{"compound": "aqueous [Bi(NH3)2(H2O)6]³⁺", "system": "dodecahedral, singlet", "method": "ωB97M-V/SMD//B3LYP-D4 with no outer waters", "Wiberg bond order from Bi to ammonia": 0.43, "lowest Wiberg bond order from Bi to water": 0.16, "highest Wiberg bond order from Bi to water": 0.23}